Calculated properties

Formula	System	Functional	Remark	Activation energy from the adsorbed state [eV]	ΔE$_{TS}$ (relative to the separated reactants) [eV]	Reverse barrier from the adsorbed products [eV]	Overall barrier including desorption (largest rise from any state to a later one) [eV]
α-cristobalite SiO2(101) with 4.9 F per nm²	ligand transfer F* + HCOOH → HCOO* + HF, which hands HCOO to a top Si atom (originally bonded to 3 O and 1 F), 1.63 nm² cell	rev-vdW-DF2//r2SCAN+rVV10	r2SCAN+rVV10 missed its lab check on barriers	0.79	0.44	0.31	0.90